Computed values

At the r2SCAN+rVV10 level, AlSiAsSe [P3m1] shows a Se 4p orbital occupancy per atom of 4.5 and a DOS-weighted average of E − E_VBM over occupied Se 4p states of -4.09 eV.
At the r²SCAN level, RuAuZn [P4/nmm] shows a Ru 4d orbital occupancy per atom of 7.4, a DOS-weighted average of E − E_F over occupied Ru 4d states of -2.85 eV, an Au 5d orbital occupancy per atom of 9.8, a DOS-weighted average of E − E_F over occupied Au 5d states of -4.72 eV, a Zn 3d orbital occupancy per atom of 10 and a DOS-weighted average of E − E_F over occupied Zn 3d states of -7.42 eV.
At the r2SCAN+rVV10 level, CsAuBr2Cl [No. 139] shows a Cl 3p orbital occupancy per atom of 5.6 and a DOS-weighted average of E − E_VBM over occupied Cl 3p states of -2.65 eV.
At the r²SCAN level, Pd3CuAl4 [No. 146] shows a Pd 4d orbital occupancy per atom of 9.3, a DOS-weighted average of E − E_F over occupied Pd 4d states of -4.37 eV, a Cu 3d orbital occupancy per atom of 9.7, a DOS-weighted average of E − E_F over occupied Cu 3d states of -3.96 eV, an Al 3p orbital occupancy per atom of 2.2 and a DOS-weighted average of E − E_F over occupied Al 3p states of -4.36 eV.
At the r2SCAN+rVV10 level, C16H28N6O18P4Zn2 [No. 2] shows a N 2p orbital occupancy per atom of 3.5, a DOS-weighted average of E − E_VBM over occupied N 2p states of -6.44 eV, a H 1s orbital occupancy per atom of 0.6, a DOS-weighted average of E − E_VBM over occupied H 1s states of -6.33 eV, a Zn 3d orbital occupancy per atom of 10 and a DOS-weighted average of E − E_VBM over occupied Zn 3d states of -3.80 eV.
At the r²SCAN level, Ir2B [No. 194] shows an Ir 5d orbital occupancy per atom of 7.8, a DOS-weighted average of E − E_F over occupied Ir 5d states of -3.94 eV, a B 2p orbital occupancy per atom of 2.4 and a DOS-weighted average of E − E_F over occupied B 2p states of -5.60 eV.
At the r2SCAN+rVV10 level, C28H40NiO2P2 [No. 2] shows a P 3p orbital occupancy per atom of 2.7, a DOS-weighted average of E − E_VBM over occupied P 3p states of -4.15 eV, an O 2p orbital occupancy per atom of 4.7 and a DOS-weighted average of E − E_VBM over occupied O 2p states of -4.50 eV.
According to r²SCAN, CsEu(SO4)2 [P-3] has a Cs 5p orbital occupancy per atom of 6.0, a DOS-weighted average of E − E_VBM over occupied Cs 5p states of -5.56 eV, a Eu 5d orbital occupancy per atom of 1.1, a DOS-weighted average of E − E_VBM over occupied Eu 5d states of -4.23 eV, a Eu 4f orbital occupancy per atom of 6.2 and a DOS-weighted average of E − E_VBM over occupied Eu 4f states of -0.83 eV.
At the r²SCAN level, Ti4Nb2Ge3C3 [No. 15] shows a Ge 4p orbital occupancy per atom of 2.8, a DOS-weighted average of E − E_F over occupied Ge 4p states of -3.37 eV, a C 2p orbital occupancy per atom of 3.3 and a DOS-weighted average of E − E_F over occupied C 2p states of -4.09 eV.
According to r²SCAN, Sr(IO3)2 [No. 2] has an I 5p orbital occupancy per atom of 2.2, a DOS-weighted average of E − E_VBM over occupied I 5p states of -4.81 eV, an O 2p orbital occupancy per atom of 5.0 and a DOS-weighted average of E − E_VBM over occupied O 2p states of -2.05 eV.
At the r²SCAN level, In3Ga5 [No. 123] shows an In 5s orbital occupancy per atom of 1.3, a DOS-weighted average of E − E_F over occupied In 5s states of -4.56 eV, an In 5p orbital occupancy per atom of 1.7, a DOS-weighted average of E − E_F over occupied In 5p states of -3.80 eV, a Ga 4s orbital occupancy per atom of 1.3 and a DOS-weighted average of E − E_F over occupied Ga 4s states of -5.09 eV.
According to r²SCAN, Fe14ZnGe [No. 65] has a Fe 3d orbital occupancy per atom of 6.8, a DOS-weighted average of E − E_F over occupied Fe 3d states of -2.47 eV, a Zn 3d orbital occupancy per atom of 9.9, a DOS-weighted average of E − E_F over occupied Zn 3d states of -7.64 eV, a Ge 4s orbital occupancy per atom of 1.5 and a DOS-weighted average of E − E_F over occupied Ge 4s states of -9.92 eV.
According to r2SCAN+rVV10, C12H12N2O2S2Zn [No. 43] has a C 2p orbital occupancy per atom of 2.7, a DOS-weighted average of E − E_VBM over occupied C 2p states of -6.01 eV, an O 2p orbital occupancy per atom of 4.8, a DOS-weighted average of E − E_VBM over occupied O 2p states of -4.07 eV, a S 3p orbital occupancy per atom of 4.5 and a DOS-weighted average of E − E_VBM over occupied S 3p states of -2.80 eV.
At the r2SCAN+rVV10 level, C16H13IOSe [No. 2] shows a C 2p orbital occupancy per atom of 2.8, a DOS-weighted average of E − E_VBM over occupied C 2p states of -5.09 eV, a H 1s orbital occupancy per atom of 0.7, a DOS-weighted average of E − E_VBM over occupied H 1s states of -5.89 eV, an O 2p orbital occupancy per atom of 4.2 and a DOS-weighted average of E − E_VBM over occupied O 2p states of -5.04 eV.
At the r²SCAN level, TaFeCoSn [No. 216] shows a Ta 5d orbital occupancy per atom of 4.1, a DOS-weighted average of E − E_F over occupied Ta 5d states of -2.91 eV, a Fe 3d orbital occupancy per atom of 7.0, a DOS-weighted average of E − E_F over occupied Fe 3d states of -1.66 eV, a Co 3d orbital occupancy per atom of 7.9 and a DOS-weighted average of E − E_F over occupied Co 3d states of -2.11 eV.
At the r2SCAN+rVV10 level, C4H6CdO2S4 [No. 15] shows a Cd 4d orbital occupancy per atom of 10, a DOS-weighted average of E − E_VBM over occupied Cd 4d states of -7.70 eV, a H 1s orbital occupancy per atom of 0.6, a DOS-weighted average of E − E_VBM over occupied H 1s states of -5.72 eV, a C 2p orbital occupancy per atom of 2.4 and a DOS-weighted average of E − E_VBM over occupied C 2p states of -5.79 eV.
According to r²SCAN, Mg2Hg2SF6 [No. 227] has a Hg 5d orbital occupancy per atom of 9.9, a DOS-weighted average of E − E_VBM over occupied Hg 5d states of -4.89 eV, a S 3p orbital occupancy per atom of 4.8, a DOS-weighted average of E − E_VBM over occupied S 3p states of -3.16 eV, a F 2p orbital occupancy per atom of 5.8 and a DOS-weighted average of E − E_VBM over occupied F 2p states of -1.69 eV.
According to r2SCAN+U, Na2CaPuF8 [No. 119] has a Pu 6d orbital occupancy per atom of 1.1, a DOS-weighted average of E − E_VBM over occupied Pu 6d states of -3.69 eV, a Pu 5f orbital occupancy per atom of 4.6, a DOS-weighted average of E − E_VBM over occupied Pu 5f states of -1.09 eV, a F 2p orbital occupancy per atom of 5.6 and a DOS-weighted average of E − E_VBM over occupied F 2p states of -2.62 eV.
According to r2SCAN+rVV10, Tc2SeS3 [No. 2] has a Tc 4d orbital occupancy per atom of 5.7, a DOS-weighted average of E − E_VBM over occupied Tc 4d states of -3.08 eV, a Se 4p orbital occupancy per atom of 4.3, a DOS-weighted average of E − E_VBM over occupied Se 4p states of -2.67 eV, a S 3p orbital occupancy per atom of 4.3 and a DOS-weighted average of E − E_VBM over occupied S 3p states of -3.80 eV.
At the r²SCAN level, Ba2SrMg2In2 [No. 166] shows a Ba 5p orbital occupancy per atom of 6.0, a DOS-weighted average of E − E_F over occupied Ba 5p states of -14.49 eV, an In 5s orbital occupancy per atom of 1.6, a DOS-weighted average of E − E_F over occupied In 5s states of -5.30 eV, an In 5p orbital occupancy per atom of 3.8 and a DOS-weighted average of E − E_F over occupied In 5p states of -1.28 eV.
According to r2SCAN+U+rVV10, CsCaMn2Br8 [No. 147] has a Cs 5p orbital occupancy per atom of 6.0, a DOS-weighted average of E − E_F over occupied Cs 5p states of -6.78 eV, a Mn 3d orbital occupancy per atom of 5.2, a DOS-weighted average of E − E_F over occupied Mn 3d states of -3.08 eV, a Br 4p orbital occupancy per atom of 5.6 and a DOS-weighted average of E − E_F over occupied Br 4p states of -1.59 eV.
According to r2SCAN+U, Li2YbVF8 [No. 82] has an Yb 5d orbital occupancy per atom of 0.9, a DOS-weighted average of E − E_VBM over occupied Yb 5d states of -4.99 eV, an Yb 4f orbital occupancy per atom of 13, a DOS-weighted average of E − E_VBM over occupied Yb 4f states of -1.77 eV, a V 3d orbital occupancy per atom of 2.9 and a DOS-weighted average of E − E_VBM over occupied V 3d states of -2.19 eV.
At the r²SCAN level, Cu8TeS4 [No. 8] shows a Cu 3d orbital occupancy per atom of 9.7, a DOS-weighted average of E − E_F over occupied Cu 3d states of -2.54 eV, a Te 5s orbital occupancy per atom of 1.9, a DOS-weighted average of E − E_F over occupied Te 5s states of -11.72 eV, a Te 5p orbital occupancy per atom of 4.5 and a DOS-weighted average of E − E_F over occupied Te 5p states of -3.41 eV.
At the r2SCAN+rVV10 level, Tl4MgCl6 [R-3c] shows a Tl 6s orbital occupancy per atom of 1.9, a DOS-weighted average of E − E_VBM over occupied Tl 6s states of -3.17 eV, a Tl 6p orbital occupancy per atom of 0.7, a Cl 3p orbital occupancy per atom of 5.5 and a DOS-weighted average of E − E_VBM over occupied Cl 3p states of -1.99 eV.
According to r2SCAN+rVV10, BAsO3 [No. 2] has an O 2p orbital occupancy per atom of 4.9 and a DOS-weighted average of E − E_VBM over occupied O 2p states of -3.67 eV.
According to r2SCAN+U, YCr(BO3)2 [No. 148] has an Y 4d orbital occupancy per atom of 1.0, a DOS-weighted average of E − E_VBM over occupied Y 4d states of -3.95 eV, a Cr 3d orbital occupancy per atom of 4.0, a DOS-weighted average of E − E_VBM over occupied Cr 3d states of -2.02 eV, a B 2p orbital occupancy per atom of 1.0 and a DOS-weighted average of E − E_VBM over occupied B 2p states of -5.29 eV.
At the r²SCAN level, MgAg5 [No. 189] shows an Ag 4d orbital occupancy per atom of 9.9 and a DOS-weighted average of E − E_F over occupied Ag 4d states of -4.94 eV.
According to r2SCAN+rVV10, C4H8N12O6 [No. 14] has a C 2p orbital occupancy per atom of 2.1, a DOS-weighted average of E − E_VBM over occupied C 2p states of -6.09 eV, a H 1s orbital occupancy per atom of 0.5, a DOS-weighted average of E − E_VBM over occupied H 1s states of -7.84 eV, an O 2p orbital occupancy per atom of 4.5 and a DOS-weighted average of E − E_VBM over occupied O 2p states of -3.17 eV.
At the r2SCAN+U level, MgCoFe2Ti3(PO4)6 [No. 1] shows a P 3p orbital occupancy per atom of 1.0, a DOS-weighted average of E − E_VBM over occupied P 3p states of -7.74 eV, an O 2p orbital occupancy per atom of 5.1 and a DOS-weighted average of E − E_VBM over occupied O 2p states of -5.52 eV.
At the r2SCAN+rVV10 level, Fr2LiTaS4 [No. 70] shows a Ta 5d orbital occupancy per atom of 3.7, a S 3p orbital occupancy per atom of 4.8 and a DOS-weighted average of E − E_VBM over occupied S 3p states of -1.44 eV.
At the r²SCAN level, YbZn2P2 [P-3m1] shows an Yb 5d orbital occupancy per atom of 2.0, an Yb 4f orbital occupancy per atom of 13.8, a DOS-weighted average of E − E_F over occupied Yb 4f states of -0.28 eV, a Zn 3d orbital occupancy per atom of 10, a DOS-weighted average of E − E_F over occupied Zn 3d states of -8.38 eV and a P 3p orbital occupancy per atom of 4.4.
At the r²SCAN level, SrPdAgSb2 [No. 129] shows a Sb 5p orbital occupancy per atom of 3.9 and a DOS-weighted average of E − E_F over occupied Sb 5p states of -3.05 eV.